Calculated properties

orthorhombic Ti₃Co₂Cu₂Al intermetallic [Pmm2, No. 25] was studied in SCAN+rVV10, where its DOS near E_F (about ±0.2 eV) equals 0.716 states/eV per atom, its electron spin polarization in an energy window around E_F equals -3.00 % and its largest local spin magnetic moment μ_spin equals 1.512 μ_B.
Within DFT-PBEsol, Pd5AuP [P4/mmm] is found to have a DOS near E_F (about ±0.2 eV) of 0.487 states/eV per atom, a Voigt–Reuss–Hill shear modulus of 56.79 GPa, a modulus of elasticity (Hill average) of 155.2 GPa, an elastic constant C11 of 253.2 GPa, an elastic constant C12 of 184.1 GPa and an elastic constant C13 of 149.2 GPa.
orthorhombic vanadium tungsten boride VWB₄ [Pmmm, No. 47] (-1% [100] uniaxial strain) was studied in DFT-r2SCAN, where its DOS near E_F (about ±0.2 eV) equals 0.423 states/eV per atom, its total energy per atom referenced to zero strain equals 1.558 meV atom⁻¹ and its uniaxial stress (tension positive) equals -5.839 GPa.
tetragonal yttrium nickel thallium germanide Y₂Ni₃TlGe₄ [P4̄m2, No. 115] was studied in vdW-DF-cx, where its DOS near E_F (about ±0.2 eV) equals 0.354 states/eV per atom.
Within DFT-r2SCAN, tetragonal platinum zinc antimonide Pt₆ZnSb [P4/mmm, No. 123] is found to have a DOS near E_F (about ±0.2 eV) of 0.514 states/eV per atom.
2H-TaSe2 [P63/mmc] (-2% uniaxial strain along [11-20]) was studied in HSE06+D3(BJ), where its DOS near E_F (about ±0.2 eV) equals 0.639 states/eV per atom.
Within SCAN+rVV10, monoclinic V₃Co₇ intermetallic [C2/m, No. 12] (-0.5% biaxial strain parallel to (100)) is found to have a DOS near E_F (about ±0.2 eV) of 0.821 states/eV per atom.
hexagonal rhenium gallium carbide Re₂GaC [P6₃/mmc, No. 194] was studied in MS0, where its DOS near E_F (about ±0.2 eV) equals 0.760 states/eV per atom.